First-principles data

* molecular O2 at an interstitial site in a-InGaZnO4 with a reduced density of 5.53 g/cm³, at a site beside a void where it rests at charge 0 as a triplet O2 molecule, with O bonded to no metal, and O bonded to Zn at 2.38 Å: DD-PBE0 (remark: a learned potential made the glass; not checked against measurements, and a related check on crystals missed; one site in one model) U_eff 0.41 eV
* interstitial C defect in the near-interface region of a SiO2/4H-SiC(11-20) stack, 0.9 Å into the amorphous SiO2 from interface 1, bonded to 1 C + 2 Si at charge +2, bonded to 1 C + 2 Si at charge -2: r²SCAN (remark: one site in one model; includes a wider rearrangement of the stack; the defect moves or rebonds away from this site; the same calculation in HSE06 missed its lab check) effective correlation energy U_eff at charge state 0 1.22 eV